DFT results

DFT (r2SCAN) run on Ti3NiIr2GaAl2 (space group Amm2) finished: bare intraband plasma frequency ħω_p = 1.39 eV, smallest principal value of unscreened ħω_p = 0.84 eV, lowest-energy plasmon = 16.57 eV, solar energy absorption of an opaque layer = 43 %, daylight transmittance of a 10 nm film = 18 %, hyperbolic bandwidth = 0.00 eV
DFT (r2SCAN) run on full-Heusler Fe2TaGa finished: bare plasma frequency ω_pl = 2.88 eV, rms band velocity at the Fermi level = 3.27 ×10⁵ m/s, ρ_0 × λ = 20.8 ×10⁻¹⁶ Ω m²
r²SCAN+U shifted to the HSE06 gap run on Mn2VO4 (manganese vanadium oxide) (space group P1, No. 1) finished: calculated absorption edge offset above E_g = 0.05 eV, threshold energy for direct absorption of 10 per micrometer = 1.65 eV, α_direct at λ = 589 nm = 25 per μm, ideal solar cell efficiency for a 0.5 μm thick absorber with direct absorption only = 31.8 %
DFT (r2SCAN) run on Y3IrAl3SnGe (space group P-6) finished: ⟨V_Bader⟩(Y) = 15.9 Å³, ⟨V_Bader⟩(Ir) = 38.2 Å³, ⟨V_Bader⟩(Al) = 11.4 Å³, ⟨V_Bader⟩(Sn) = 35.4 Å³, ⟨V_Bader⟩(Ge) = 30.9 Å³
DFT (r2SCAN) run on TmPt3 intermetallic (space group Pm-3m, No. 221) finished: ⟨V_Bader⟩(Tm) = 12.1 Å³, ⟨V_Bader⟩(Pt) = 18.2 Å³
r²SCAN+rVV10 shifted to the HSE06 gap run on Ba5Al2S8 (barium aluminum sulfide) (space group Cmce, No. 64) finished: refractive index in the long-wavelength limit = 2.18, optical permittivity ε_opt = 4.76, refractive index at a wavelength of 589 nm = 2.26, birefringence in the long-wavelength limit = 0.016, birefringence (λ = 589 nm) = 0.018, Abbe number = 21
DFT (r2SCAN) run on Rb2CuFe(CN)6 (space group I4/mmm, No. 139) finished: energy above the ground-state hull = 141 meV/atom, atomization energy per atom = 5.34 eV atom⁻¹, theoretical density = 2.71 g/cm3
r²SCAN+rVV10 run on FrAuPo2 (space group P4/mbm, No. 127) finished: cell volume per atom = 41.2 Å3/atom
DFT (r2SCAN) run on plattnerite (plumbic oxide) finished: theoretical density = 9.39 g/cm3 [experiment: density = 9.4 g/cm³ (298 K)]
DFT (r2SCAN) run on Rh2Ir3Cu intermetallic (space group C2/c, No. 15) finished: reflectance at a wavelength of 450 nm = 73 %, reflectance at a wavelength of 550 nm = 77 %, reflectance at a wavelength of 633 nm = 79 %, reflectance at a wavelength of 650 nm = 79 %
DFT (r2SCAN) run on Sr8Au2Zn intermetallic (space group C2/m, No. 12) finished: ΔH_f = -0.28 eV atom⁻¹
r²SCAN+rVV10 run on C9H9N5O (space group P-1, No. 2) finished: average QTAIM charge of C = 0.39 e, average QTAIM charge of H = 0.25 e, average QTAIM charge of O = -1.25 e, average QTAIM charge of N = -0.90 e
DFT (r2SCAN) run on NaLaOsO6 (space group P312) finished: in-plane (ab) electron effective mass = 1.5 m0, effective electron mass in the c direction = 0.73 m0
r²SCAN+rVV10 run on C3H6O2 (space group P21/c, No. 14) finished: bulk modulus K = 12 GPa
DFT (r2SCAN) run on ScZrPSe (space group R3m, No. 160) finished: scandium 3d density of states at the Fermi energy per eV per scandium atom = 0.35, zirconium 4d density of states at the Fermi energy per eV per zirconium atom = 0.58, phosphorus 3p density of states at the Fermi energy per eV per phosphorus atom = 0.030, selenium 4p density of states at the Fermi energy per eV per selenium atom = 0.039
DFT (r2SCAN) run on Ca2Ir intermetallic (space group I4/mcm, No. 140) finished: λ at the reflectance dip = 470 nm, reflectance at the dip minimum = 39 %
DFT (r2SCAN) run on NbNiRhZn (space group F-43m) finished: ⟨V_Bader⟩(Nb) = 13.1 Å³, ⟨V_Bader⟩(Ni) = 13.1 Å³, ⟨V_Bader⟩(Rh) = 17.9 Å³, ⟨V_Bader⟩(Zn) = 11.9 Å³
r²SCAN + SOC run on Cs3CaPb2Cl9 (cesium calcium lead chloride) (space group P-3m1, No. 164) finished: SOC-induced valence-band spin splitting = 0.00 meV, coefficient α of the SOC-induced valence-band spin splitting = 0.00 eV Å, conduction-electron spin splitting = 0.00 meV, CB spin-splitting coefficient α = 0.00 eV Å
r²SCAN+rVV10 shifted to the HSE06 gap run on CsAg2SbCl6 (space group R3) finished: refractive index in the long-wavelength limit = 1.96, optical permittivity ε_opt = 3.86, refractive index at a wavelength of 589 nm = 2.03, birefringence in the long-wavelength limit = 0.025, birefringence (λ = 589 nm) = 0.033, Abbe number = 19
DFT (r2SCAN) run on MgZn6Ga12 intermetallic (space group R-3, No. 148) finished: unsigned quadrupole coupling constant (QCC) of Zn = 6.25 MHz, position of the highest-frequency peak in the zinc NQR spectrum = 1.66 MHz
r²SCAN+rVV10 shifted to the HSE06 gap run on C9H7AgBF4N7 (space group P21/m, No. 11) finished: threshold energy for direct absorption of 1 per micrometer = 3.99 eV, calculated absorption edge offset above E_g = 0.81 eV, threshold energy for direct absorption of 10 per micrometer = 4.49 eV, α_direct at λ = 589 nm = 0.00 per μm, ideal solar cell efficiency for a 0.5 μm thick absorber with direct absorption only = 0.6 %
r²SCAN+rVV10 run on Hg3SeS2 (space group Cc, No. 9) finished: modulus of elasticity in shear = 12.8 GPa, modulus of elasticity in tension = 35.8 GPa, transverse contraction ratio = 0.40, theoretical density = 7.73 g/cm3, bulk modulus = 58.7 GPa, elastic anisotropy index Aᵁ = 1.7
DFT (r2SCAN) run on LaPd9Bi2 intermetallic (space group P4/mmm, No. 123) finished: Fermi-level density of states g(E_F) in the presence of SOC = 0.46 per eV per atom
DFT (r2SCAN) run on Co2PdSn4 (space group R-3m) finished: unsigned quadrupole coupling constant (QCC) of Pd = 177 MHz, position of the highest-frequency peak in the palladium NQR spectrum = 53.0 MHz